{"formula": "Cs2MnAlTe4", "sg": "Fddd", "xc": "r2SCAN+rVV10", "volume [Å³ per atom]": 38.5}
{"formula": "Pm2GaSbO7", "sg": "Imma", "xc": "r2SCAN", "n-type DOS effective mass [m_0]": 0.37, "300 K effective density of conduction-band states NC [cm^-3]": 5.5e+18, "energy separation between the two lowest conduction bands [eV]": 1.44, "mh* [m_0]": 3.2, "density-of-states mass md* for holes [m_0]": 4.8, "hole effective density of states (Nv) at 300 K [cm^-3]": 2.6e+20}